| formula | method | remark | result |
|---|---|---|---|
| a single W adatom on Rh(111) with a quarter monolayer of N | transition-state theory on PBEsol | not checked against measurements; the search for paths was incomplete; a lower route may have been missed; the added element's arrangement is assumed; the prefactor is assumed, and may be tenfold off | per-path rate constant for hopping in the lowest-barrier direction at 25 °C 1.2e-09 s⁻¹; per-path rate constant for hopping in the lowest-barrier direction at 100 °C 3.4e-05 s⁻¹; per-path rate constant for hopping in the lowest-barrier direction at 250 °C 4.6 s⁻¹; per-path rate constant for hopping in the lowest-barrier direction at 400 °C 3400 s⁻¹ |
| isolated Cu adatom on 2 ML of pseudomorphic Al on Ru(0001) | transition-state theory on PBEsol with r²SCAN+rVV10's prefactor | not checked against measurements; the adatom is metastable, as it's lower once it enters or rearranges the surface; the added element's arrangement is assumed; only a scale, as the barrier is under 3 kT | per-path rate constant for hopping in the lowest-barrier direction at 25 °C 2.3e+12 s⁻¹ |
| single Co adatom on Cu(111) with Sn in a quarter of its top layer | transition-state theory on PBEsol with r²SCAN+rVV10's prefactor | not checked against measurements; the added element's arrangement is assumed | per-path rate constant for hopping in the lowest-barrier direction at 25 °C 53000 s⁻¹; per-path rate constant for hopping in the lowest-barrier direction at 100 °C 1.9e+06 s⁻¹; per-path rate constant for hopping in the lowest-barrier direction at 250 °C 1.1e+08 s⁻¹; per-path rate constant for hopping in the lowest-barrier direction at 400 °C 1.1e+09 s⁻¹ |